Calculated properties

* vanadyl trifluoride (P21/c, monoclinic): r²SCAN+rVV10 root-mean-square displacement of V along one axis at 298 K 0.093 Å, root-mean-square displacement of O along one axis at 298 K 0.108 Å, root-mean-square displacement of F along one axis at 298 K 0.120 Å
* Ti2TaAuC (P4/mmm, tetragonal): DFT-r2SCAN spin-wave stiffness coefficient 634 meV Å², exchange stiffness constant Aex 3.4 pJ/m
* Zr4IrPd (Cmmm, orthorhombic): DFT-r2SCAN zz component of the Ir electric-field-gradient tensor in its principal axis system -15.2 ×10²¹ V/m², Ir-site field-gradient asymmetry parameter 0.05, magnitude of CQ(Ir) 299 MHz, highest-frequency Ir NQR line 150 MHz
* TiCrCo (Amm2, orthorhombic): r²SCAN + SOC MAE/V 0.0069 MJ/m³, anisotropy energy E_ani 0.0008 meV per magnetic atom
* Sr2Pt4AuGe3 (P-4m2, tetragonal): DFT-r2SCAN magnitude of CQ(Au) 68.9 MHz, highest-frequency Au NQR line 34.4 MHz
* SrIr4B4 (P42/n, tetragonal): DFT-r2SCAN zz component of the Ir electric-field-gradient tensor in its principal axis system -11.1 ×10²¹ V/m², Ir-site field-gradient asymmetry parameter 0.84
* Ba3(VO)2(PO4)4 (P-1), Mn on V's site, in equilibrium with the phases into which the crystal would decompose: r²SCAN with HSE06 band edges (remark: further charges may be stable) energy of defect formation with the Fermi level at the gap centre 1.64 eV
* CdIn4As4Se (R3m, rhombohedral): r²SCAN+rVV10 root-mean-square displacement of Cd along one axis at 298 K 0.142 Å, root-mean-square displacement of In along one axis at 298 K 0.119 Å, root-mean-square displacement of As along one axis at 298 K 0.112 Å, root-mean-square displacement of Se along one axis at 298 K 0.122 Å
* Zr3CoIr2Al3 (P-62m), 193Ir Mössbauer spectrum: DFT-r2SCAN quadrupole splitting (QS) at the Ir site 6.34 mm/s, zz component of the Ir electric-field-gradient tensor in its principal axis system 41.1 ×10²¹ V/m², Ir-site field-gradient asymmetry parameter 0.00
* Fe3Ni2Rh3 (Immm, orthorhombic): r²SCAN + SOC MAE/V 1.12 MJ/m³, anisotropy energy E_ani 0.14 meV per magnetic atom, μ₀H_K 1.7 T, magnetic hardness parameter κ 0.71, upper limit of the energy product 549 kJ/m³
* Cd5OS4 (I-4m2, tetragonal), Li-for-Cd substitution, Wyckoff position 4e at (0, 0, 0.22): DD-RSH-CAM (remark: further charges may be stable) (−/0) acceptor level above the valence band 1.41 eV, (−/0) acceptor level below the conduction band 0.86 eV
* C28H14Cl2N4 (P-1): r²SCAN+rVV10 shifted to the HSE06 gap refractive index at 589 nm 3.27
* AlAs1−xSbx (x = 0.4375)/InxGa1−xAs (x = 0.5) interface on InP(001): HSE06 + SOC valence-band offset (AlAs0.5625Sb0.4375 minus In0.5Ga0.5As) -0.069 eV
* Sr2RhIrGe2 (Ibam, orthorhombic): r²SCAN+rVV10 zz component of the Ir electric-field-gradient tensor in its principal axis system 5.80 ×10²¹ V/m², Ir-site field-gradient asymmetry parameter 0.54, magnitude of CQ(Ir) 114 MHz, highest-frequency Ir NQR line 59.9 MHz
* Hf4Ni3Ir (Pmm2, orthorhombic), recoil-free γ-ray resonance absorption by iridium-193: DFT-r2SCAN quadrupole splitting (QS) at the Ir site 4.10 mm/s, zz component of the Ir electric-field-gradient tensor in its principal axis system 26.2 ×10²¹ V/m², Ir-site field-gradient asymmetry parameter 0.30
* Ba4Sn3O10 (I4/mmm), interstitial Sn, in the growth that favours it most: r²SCAN with HSE06 band edges (remark: further charges may be stable) formation energy at the VBM for charge state +4 -4.37 eV, formation energy at the VBM for charge state +2 -0.47 eV
* Mn2Fe7 (P-3m1, trigonal): r²SCAN + SOC Mn orbital moment for magnetization along the c axis -0.003 Bohr magnetons, local orbital moment on Mn for spin quantisation along the a axis -0.002 Bohr magnetons
* Fe4CoPtSi2 (P-4m2, tetragonal): DFT-r2SCAN zz component of the Pt electric-field-gradient tensor in its principal axis system 3.86 ×10²¹ V/m², Pt-site field-gradient asymmetry parameter 0.00
* CoRhTaO6 (P42nm): r²SCAN+U spin polarisation of the current -100 %
* SrAu2(SO4)4 (Fddd): DFT-r2SCAN magnitude of CQ(Au) 99.9 MHz, highest-frequency Au NQR line 51.6 MHz
* VCr14Mn (Cmmm, orthorhombic): r²SCAN + SOC Mn orbital moment for magnetization along the c axis 0.008 Bohr magnetons, local orbital moment on Mn for spin quantisation along the a axis 0.008 Bohr magnetons
* BP(111)B/NiBr2(0001) heterointerface: r²SCAN+rVV10 with HSE06 band edges valence-band offset (BP minus NiBr2) 1.30 eV, conduction-band offset (BP minus NiBr2) -0.02 eV
* Mg5IrAu (P4/mmm, tetragonal): DFT-r2SCAN magnitude of CQ(Au) 268 MHz, highest-frequency Au NQR line 134 MHz
* La3Rh2IrSn3 (P-62m), 193Ir Mössbauer spectrum: DFT-r2SCAN quadrupole splitting (QS) at the Ir site -0.20 mm/s, zz component of the Ir electric-field-gradient tensor in its principal axis system -1.30 ×10²¹ V/m², Ir-site field-gradient asymmetry parameter 0.00